First-principles data

Formula & Symmetry & Case & Theory & Remark & Result \\
\hline
TiN & Fm-3m & in shear on (111) along [1-10], other stresses relaxed & DFT-PBEsol & past the first instability in r2SCAN & true shear stress (at 21% shear strain) 34.8 GPa; true shear stress (at 24.5% shear strain) 36.1 GPa; true shear stress (at 28% shear strain) 36.0 GPa; true shear stress (at 31.5% shear strain) 34.1 GPa \\
CuAl2 & I4/mcm & C16 structure, in shear on (011) along [11-1], other stresses relaxed & DFT-r2SCAN & - & true shear stress (at 14% shear strain) 6.42 GPa; true shear stress (at 17.5% shear strain) 7.73 GPa; true shear stress (at 21% shear strain) 8.66 GPa; true shear stress (at 22.6% shear strain) 8.81 GPa; true shear stress (at 24.5% shear strain) 8.61 GPa; true shear stress (at 28% shear strain) 7.34 GPa \\
vanadium(III) nitride & Fm-3m, no. 225 & fully relaxed (111)[11-2] shear deformation & DFT-r2SCAN & in r2SCAN the structure is unstable, or nearly so, even before it's strained & true shear stress (at 42% shear strain) 48.9 GPa; true shear stress (at 45.5% shear strain) 50.4 GPa; true shear stress (at 49% shear strain) 51.5 GPa; true shear stress (at 52.5% shear strain) 51.3 GPa; true shear stress (at 56% shear strain) 50.5 GPa; true shear stress (at 59.5% shear strain) 48.9 GPa \\
BaTiO3 & P4mm & tetragonal perovskite structure, in shear on (011) along [100], other stresses relaxed & DFT-PBEsol & in r2SCAN the structure is unstable, or nearly so, even before it's strained; the structure may change to another form before the highest stress & true shear stress (at 1.92% shear strain) 1.75 GPa; true shear stress (at 2.4% shear strain) 2.33 GPa; true shear stress (at 3.5% shear strain) 3.48 GPa; true shear stress (at 7% shear strain) 7.04 GPa; true shear stress (at 10.5% shear strain) 10.1 GPa; true shear stress (at 14% shear strain) 12.4 GPa \\
TaC & Fm-3m & in shear on (111) along [11-2], other stresses relaxed & DFT-PBEsol & past the first instability in r2SCAN & true shear stress (at 56% shear strain) 57.0 GPa \\
InP & F-43m & ordered alloy with Cd on 1 of 8 In sites, neutral In7CdP8 cell of symmetry F-43m, in shear on (111) along [11-2], other stresses relaxed & DFT-r2SCAN & - & true shear stress (at 1.4% shear strain) 0.26 GPa; true shear stress (at 3.5% shear strain) 0.65 GPa; true shear stress (at 7% shear strain) 1.26 GPa; true shear stress (at 10.5% shear strain) 1.84 GPa; true shear stress (at 14% shear strain) 2.36 GPa; true shear stress (at 17.5% shear strain) 2.81 GPa \\
zirconium trialuminide & I4/mmm, no. 139 & D0₂₃ structure, (001)[110] shear, all other stresses relaxed & DFT-PBEsol & - & true shear stress (at 1.4% shear strain) 1.24 GPa; true shear stress (at 3.5% shear strain) 3.08 GPa; true shear stress (at 7% shear strain) 6.01 GPa; true shear stress (at 10.5% shear strain) 8.59 GPa; true shear stress (at 14% shear strain) 10.8 GPa; true shear stress (at 17.5% shear strain) 12.5 GPa \\
elemental ruthenium & P6₃/mmc, no. 194 & fully relaxed (11-22)[-1-123] shear deformation & RPBE & - & true shear stress (at 1.4% shear strain) 2.78 GPa; true shear stress (at 3.5% shear strain) 6.94 GPa; true shear stress (at 7% shear strain) 13.6 GPa \\
Ru₂Al₃ & I4/mmm, no. 139 & Os₂Al₃ structure, sheared on the (110) plane in the [1-10] direction, all other stresses zero & RPBE & - & true shear stress (at 1.4% shear strain) 1.31 GPa; true shear stress (at 3.5% shear strain) 3.29 GPa; true shear stress (at 7% shear strain) 6.56 GPa; true shear stress (at 10.5% shear strain) 9.54 GPa; true shear stress (at 14% shear strain) 12.0 GPa; true shear stress (at 15.8% shear strain) 12.9 GPa \\
cobalt monoaluminide & Pm-3m, no. 221 & fully relaxed (112)[-1-11] shear deformation & RPBE & - & true shear stress (at 1.4% shear strain) 1.11 GPa; true shear stress (at 3.5% shear strain) 2.58 GPa; true shear stress (at 7% shear strain) 4.68 GPa; true shear stress (at 10.5% shear strain) 6.47 GPa; true shear stress (at 14% shear strain) 8.00 GPa; true shear stress (at 17.5% shear strain) 9.05 GPa \\
titanium(IV) oxide & P4₂/mnm, no. 136 & rutile-type lattice, shear plane (010), shear direction [001], with relaxation of all other stresses & DFT-r2SCAN & past the first instability in r2SCAN & true shear stress (at 3.5% shear strain) 4.47 GPa; true shear stress (at 7% shear strain) 8.82 GPa; true shear stress (at 10.5% shear strain) 13.0 GPa; true shear stress (at 14% shear strain) 16.9 GPa; true shear stress (at 17.5% shear strain) 20.5 GPa; true shear stress (at 21% shear strain) 23.6 GPa \\
platinum dialuminide & Fm-3m, no. 225 & fluorite structure, (111)[1-10] shear, other stress components relaxed & RPBE & past the first instability in r2SCAN & true shear stress (at 10.5% shear strain) 2.67 GPa; true shear stress (at 11.4% shear strain) 2.74 GPa; true shear stress (at 12.2% shear strain) 2.73 GPa; true shear stress (at 14% shear strain) 2.46 GPa \\
ZrSi2 & Cmcm & C49 structure, axes c < a < b, in shear on (100) along [001], other stresses relaxed & RPBE & past the first instability in r2SCAN & true shear stress (at 14% shear strain) 13.7 GPa; true shear stress (at 17.5% shear strain) 15.5 GPa; true shear stress (at 21% shear strain) 16.4 GPa; true shear stress (at 24.5% shear strain) 16.7 GPa; true shear stress (at 28% shear strain) 16.2 GPa \\
tantalum trialuminide & I4/mmm, no. 139 & D0₂₂, shear on (001) in the [010] direction under P = 8 GPa, remaining stresses relaxed, stress and strain relative to the hydrostatic reference & DFT-r2SCAN & - & true shear stress (at 1.4% shear strain) 1.93 GPa; true shear stress (at 3.5% shear strain) 4.78 GPa; true shear stress (at 7% shear strain) 9.32 GPa; true shear stress (at 10.5% shear strain) 13.4 GPa; true shear stress (at 14% shear strain) 17.0 GPa; true shear stress (at 17.5% shear strain) 19.7 GPa \\
SiC & F-43m & in shear on (001) along [110], other stresses relaxed & DFT-PBEsol & - & true shear stress (at 1.4% shear strain) 3.41 GPa; true shear stress (at 3.5% shear strain) 8.49 GPa; true shear stress (at 7% shear strain) 16.7 GPa; true shear stress (at 10.5% shear strain) 24.5 GPa; true shear stress (at 14% shear strain) 31.7 GPa; true shear stress (at 17.5% shear strain) 37.9 GPa \\
platinum monosilicide & Pnma, no. 62 & MnP-type, b < a < c, (010)[100] shear, all other stress components relaxed & DFT-r2SCAN & in r2SCAN the structure is unstable, or nearly so, even before it's strained & true shear stress (at 1.4% shear strain) 0.75 GPa; true shear stress (at 3.5% shear strain) 1.80 GPa; true shear stress (at 7% shear strain) 3.23 GPa; true shear stress (at 10.5% shear strain) 4.19 GPa; true shear stress (at 14% shear strain) 4.78 GPa; true shear stress (at 17.5% shear strain) 5.23 GPa \\
AuSn & P6₃/mmc, no. 194 & NiAs structure, sheared on the (10-10) plane in the [-12-10] direction, all other stresses zero & RPBE & the structure may change to another form before the highest stress; past the first instability in r2SCAN & true shear stress (at 31.5% shear strain) 2.22 GPa; true shear stress (at 32.6% shear strain) 2.24 GPa; true shear stress (at 35% shear strain) 2.17 GPa; true shear stress (at 38.5% shear strain) 1.82 GPa \\
RuSi & Pm-3m & in shear on (110) along [001], other stresses relaxed & DFT-PBEsol & - & true shear stress (at 1.4% shear strain) 1.09 GPa; true shear stress (at 3.5% shear strain) 2.94 GPa; true shear stress (at 7% shear strain) 6.40 GPa; true shear stress (at 10.5% shear strain) 9.79 GPa \\